SevenNet-l3i5 (machine-learned potential) run on ScMoCr4 (space group F-43m) finished: bulk modulus K = 208 GPa
GGA-PBEsol run on NaSr4Ta3O12 (space group Im-3m) finished: bulk modulus K = 142 GPa
GGA-PBEsol run on HfTiCu (space group I4mm) finished: bulk modulus K = 133 GPa
SevenNet-l3i5 (machine-learned potential) run on SrPbHf2O6 (space group Cm) finished: bulk modulus K = 101 GPa
r²SCAN run on CsCrTe2 (space group C2/m) finished: bulk modulus K = 34 GPa
MACE-MPA-0 (machine-learned potential) run on V2Ni3 (space group Cmcm) finished: bulk modulus K = 180 GPa
rVV10 run on W3Mo2S7Se3 (space group Cm) finished: bulk modulus K = 55 GPa
PET-OMAD-S (machine-learned potential) run on CaGaAl2 (space group Pnma) finished: bulk modulus K = 48 GPa